First-principles data

| Compound | System | Method | Remark | eQV_zz/h at the ⁷⁵As nucleus [MHz] | Asymmetry of the EFG tensor |
|---|---|---|---|---|---|
| GaAs | Pd_Ga defect, charge -1, spin 1, about C3v symmetry, nucleus: As with 4 Ga at 2.45 to 2.47 Å, 6.18 Å from the atom with the most spin, mean of 6 alike | hybrid DFT (HSE06) | the ground state is unsure; sensitive to the k-mesh; rough, as it's sensitive to the k-mesh | -7.30 | 0.48 |